Calculated properties

protolytic elimination of HI from HfI4 + HCOOH to form Hf(HCOO)I3 in the gas phase | ωB97X-D3(BJ) | Hf–I interatomic distance for the bond that reacts in the first reactant: 2.64 angstrom | Mayer bond order of the first reactant's reacting hafnium–iodine bond: 1.26 | Hf partial charge in the first reactant (Hirshfeld scheme): 0.39 e | internuclear distance of the reacting H–O bond in the second reactant: 0.97 angstrom | Mayer bond index for the H-O bond that reacts in the second reactant: 0.95